Computed values

When Ag₄Cd₃Sn (#51) (compare: mixture) is calculated with RPBE against the same mixture relaxed again, the RPBE reaction energy for formation from the competing phases is 28 meV/atom.